First-principles data

At the r²SCAN level, CaYPt2 [Amm2] shows a density of states within about 0.2 eV of the Fermi energy of 0.416 states/eV per atom and a mean magnitude of the group velocity on the Fermi surface of 5.436 10⁵ m/s.
According to r²SCAN, the (1 0 0) face of Sr2MnO3Cl [No. 129] (9.6 Å thick) has a mean nearest-neighbour distance of 2.248 angstrom, a height difference between the highest and lowest nuclei in the film of 8.228 angstrom and a closest atom–atom distance of 1.798 angstrom.